First-principles data

With r²SCAN+D3(BJ), we obtain for a Sb$_{Ni}$ center in O1-NiO$_{2}$ (1 in 9) (remark: doubtful) a c-axis lattice parameter of 4.388 Å. Calculations on an IrNi$_{3}$CuAl$_{5}$(110) slab (space group P4mm) (8.2 Å film) with hybrid DFT (HSE06) yield a computed energy band gap of 0.00 eV. Calculations on a NbVB(100) slab (space group I4/mmm) (4.9 Å film) with r²SCAN+D3(BJ) yield a vacuum work function of 4.03 eV. Calculations on a wurtzite-stannite Cu$_{2}$CdGeSe$_{4}$(010) slab (13.7 Å film) with PBEsol+D3(BJ) (remark: doubtful: it includes the strain energy of another functional's geometry) yield a surface formation energy of 0.75 J/m². With hybrid DFT (HSE06), we obtain for a FePt$_{4}$Ni$_{3}$(100) slab (space group I4/mmm) (9.5 Å film) a net spin moment of 1.08 μB/atom. Calculations on a Zr$_{2}$ZnIn(110) slab (space group Pmmm) (7.4 Å film) with vdW-DF2 yield a vacuum work function of 4.35 eV. With PBEsol+D3(BJ), we obtain for a Li$_{Zn}$ center in SrAu$_{3}$Zn$_{2}$ (space group P6/mmm) (16.7% Li) a density of states within about 0.4 eV of the Fermi energy of 0.387 states/eV per atom. With hybrid DFT (HSE06), we obtain for a Ge$_{O}$ center in CuO (space group P4$_{2}$/mmc) (5% Ge) a density of states within about 0.4 eV of the Fermi energy of 0.311 states/eV per atom. With MS0, we obtain for a Ta$_{2}$RuPt(100) slab (space group I4/mmm) (6.1 Å film) (remark: doubtful: it includes the strain energy of another functional's geometry) a surface formation energy of 3.04 J/m². Calculations on a two-dimensional crystal of PtS$_{2}$ (space group P6$_{3}$mc) (4 layers) with DFT (LDA) (remark: doubtful) yield an IP of 5.93 eV. With PET-MAD-S 1.6 (machine-learned potential), we obtain for a Ti$_{Zr}$ center (9-fold site) in Zr$_{3}$Ga$_{5}$ (space group Cmcm) (1 in 12) a substitutional energy of 0.54 eV. Calculations on a P$_{S}$ center (site 4 of 5) in Hg$_{2}$Zn$_{6}$S$_{5}$Se$_{3}$ (space group P3m1) (1 in 15) with DFT (r2SCAN) yield a computed width of the largest electronic gap close to E$_{F}$ of 0.697 eV and a computed energy separation between the highest filled and lowest empty states of 0.000 eV.